orthorhombic PrSn₂ in Cmmm | DFT (r2SCAN) (remark: 4f moments left out) | magnetic moment: 0.00 μB/atom
tetragonal VNiAl in P4mm | DFT (r2SCAN) (remark: the magnetic order is undecided) | magnetic moment: 0.24 μB/atom